{"formula": "CaYAlO4", "sg": "I4mm", "xc": "AFQMC on the volume (against r2SCAN)", "AFQMC volume correction [%]": 0.5}
{"formula": "NaSrAs", "sg": "P-62m", "xc": "AFQMC on the volume (against r2SCAN+rVV10)", "AFQMC volume correction [%]": 0.7}
{"formula": "K2AlH4F", "sg": "P4/mmm, tetragonal", "xc": "AFQMC on the volume (against r2SCAN)", "AFQMC volume correction [%]": -1.8}
{"formula": "NbBO4", "sg": "I41/amd", "xc": "AFQMC on the volume (against r2SCAN)", "AFQMC volume correction [%]": -1.0}
{"formula": "CaY2Se4", "sg": "P2/m, monoclinic", "xc": "AFQMC on the volume (against r2SCAN)", "AFQMC volume correction [%]": -1.9}
{"formula": "layered LiRhO2", "xc": "AFQMC on the volume (against r2SCAN)", "AFQMC volume correction [%]": 0.0}
{"formula": "AlGeO3", "sg": "P-31m, trigonal", "xc": "AFQMC on the volume (against r2SCAN)", "AFQMC volume correction [%]": 0.2}
{"formula": "Al2Te2Se", "sg": "Imm2, orthorhombic", "xc": "AFQMC on the volume (against r2SCAN+rVV10)", "AFQMC volume correction [%]": -0.6}